Crystal, Symmetry, System, Theory, Remark, "Nearest-neighbour distance dNN of I (neighbour: Al), charge +2 [Å]", off-centre displacement of the I atom at charge +2 [Å], "Nearest-neighbour distance dNN of I (neighbour: Al), charge +1 [Å]", off-centre displacement of the I atom at charge +1 [Å], "Nearest-neighbour distance dNN of I (neighbour: Al), charge 0 [Å]", off-centre displacement of the I atom at charge 0 [Å]
cubic Al₃InP₄, No. 215, "iodine on the phosphorus site (IP), alloy with an ordered atomic arrangement", DD-RSH-CAM, this charge state isn't settled, 2.79, 0.02, 2.77, 0.04, 2.76, 0.24